Simulation summary

At the ωB97M-V/SMD//B3LYP-D4 level, the intermediate minimum on the reaction profile for Hf–O scission by the F⁻ anion in the water-solvated HfO₂ model cluster Hf(OH)₃-OHf(OH)₃ (6 further explicit waters, etchant at 1 mol/L, a path on which the metal first binds the new group; at this point: with the bond whole and a new group other than water on the metal) shows a Wiberg bond order (WBO) of the hafnium–oxygen bond to the leaving group of 0.46, an IAO partial charge of the central Hf of 1.74 e, a net atomic charge of the leaving O from IAO population analysis of -0.83 e and a bond order (Wiberg) of the new Hf–F linkage of 0.62.